Simulation summary

Q: What does DFT (PBEsol) give for As$_\text{Sn}$ in Sc$_3$RuCo$_2$Sn$_3$ in P$\bar{6}$2m, hexagonal (1/9 substitution)?
A: The density of states within about 0.4 eV of the Fermi level is 0.729 states/eV per atom, the spin polarisation near the Fermi level is -7.75 %, the net spin moment of the cell is 0.739 μB and the largest spin moment on one atom is 0.238 μB.